Computed values

With r²SCAN+rVV10, we obtain for KAgZrSe3 in #63 a m_e* of 0.71 m_0.
Calculations on Y5Pa2O12 in #12 with r2SCAN meta-GGA yield a cell volume per atom of 14.9 Å³/atom.
Calculations on La2MnCo2 in Immm with r2SCAN meta-GGA yield a magnetic moment of 0.00 μ_B/atom.
With r2SCAN meta-GGA, we obtain for SrEuSi in #62 a main component V_zz of the EFG tensor at Sr of 2.92 ×10²¹ V/m², an EFG asymmetry (Sr) of 0.55, a magnitude of C_Q(Sr) of 21.5 MHz, a position of the highest-frequency peak in the strontium NQR spectrum of 3.49 MHz, a main component V_zz of the EFG tensor at Eu of 5.39 ×10²¹ V/m² and an EFG asymmetry (Eu) of 0.27.
With r²SCAN shifted to the HSE06 gap, we obtain for double perovskite barium holmium tantalate a direct-transition absorption onset at α = 10 × 10⁴ cm⁻¹ of 5.52 eV, a direct absorption coefficient at 589 nm of 0.00 per μm and an ideal solar cell efficiency for a 0.5 μm thick absorber with direct absorption only of 0.0 %.
Calculations on Rb3K3NiBr8 in R-3m with HSE06 hybrid DFT yield a calculated E_g of 3.95 eV.
Calculations on Mg2Pt3CuSi4 in #115 with r2SCAN meta-GGA yield a Fermi-level density of states of 0.41 per eV per atom.
Calculations on Y2Rh2In in #71 with r2SCAN meta-GGA yield a 44 component of the elastic stiffness tensor in Voigt notation of 23.0 GPa, a 55 component of the elastic stiffness tensor in Voigt notation of 30.2 GPa and a 66 component of the elastic stiffness tensor in Voigt notation of 31.7 GPa.
With r²SCAN+U, we obtain for Rb2CdNiF6 in #225 a formation energy per atom of -2.69 eV/atom.
With r²SCAN+rVV10, we obtain for K3LuCl6 in R-3 a hole effective mass m_h* in the (001) plane of 7.8 m_0 and a hole effective mass along the c axis of 3.0 m_0.
With r²SCAN+U, we obtain for RaNiO2 in #63 a m_e* of 1.60 m_0.
With r2SCAN meta-GGA, we obtain for Y2Pd4AuGe3 in #115 a width of the photon-energy range with hyperbolic dispersion of 0.00 eV and an avg. Im ε_inter for λ from 800 to 2500 nm of 36.
Calculations on BiMnO(PO4) in #2 with r²SCAN+U yield a shear elastic modulus of 33.3 GPa, a Young's modulus E of 85.9 GPa, a Poisson's ratio σ of 0.29, a density of 5.91 g/cc, a modulus of hydrostatic compression of 63.5 GPa and a universal anisotropy of 2.3.
With r²SCAN+rVV10, we obtain for Ce2PdCuSb4 in P-4m2 a Cu 3d electron count per atom (filled states) of 9.8, an occupied Cu 3d band centre relative to E_F of -3.04 eV, a Sb 5s electron count per atom (filled states) of 1.6, an occupied Sb 5s band centre relative to E_F of -9.44 eV, a Sb 5p electron count per atom (filled states) of 3.4 and an occupied Sb 5p band centre relative to E_F of -2.90 eV.
With r2SCAN meta-GGA, we obtain for V5Al2C3 in #166 a Fermi-level density of states of 0.50 per eV per atom.
Calculations on calcium peroxide in #63 with r2SCAN meta-GGA yield a band gap pressure coefficient of 15.1 meV/GPa, a calculated V(dE_g/dV) of -0.80 eV, a calculated logarithmic volume derivative of the minimum direct bandgap of -1.43 eV and a modulus of hydrostatic compression of 52.9 GPa.
With r²SCAN+U+rVV10, we obtain for K2MoI4Cl2 in #12 a magnitude of the spin contribution to the molybdenum magnetic moment in the presence of SOC of 1.56 μ_B and a spin contribution to the total magnetic moment with SOC of 2.02 μB per formula unit.
With r2SCAN meta-GGA, we obtain for CeAgSi2 in Cmcm a maximum sphere-projected spin moment of 0.88 μ_B.
Calculations on Ca3YAg4 in #123 with r2SCAN meta-GGA yield a distance between the nearest yttrium and silver atoms of 3.09 Å and a distance between the nearest calcium and silver atoms of 3.18 Å.
Calculations on Zr2Ru3Bi2 in #160 with r2SCAN meta-GGA yield a VB1–VB2 splitting of 0.00 eV.
Calculations on FeRh3 in P63/mmc with r2SCAN meta-GGA yield a ⟨V_Bader⟩(Fe) of 9.9 Å3 and a ⟨V_Bader⟩(Rh) of 14.7 Å3.
With r²SCAN+rVV10, we obtain for Cs2RbSr2Br7 in #139 a calculated minimum direct band gap of 4.87 eV.
Calculations on BeCdSn2P4 in #82 with r²SCAN+SOC yield a spin-orbit-induced spin splitting in the valence band of 0.00 meV, a magnitude of the conduction-band spin splitting of 0.00 meV and a spin-splitting parameter α of the conduction band of 0.06 eV Å.
With r2SCAN meta-GGA, we obtain for Sc2MoInC in #123 a formation energy per atom of -0.50 eV/atom.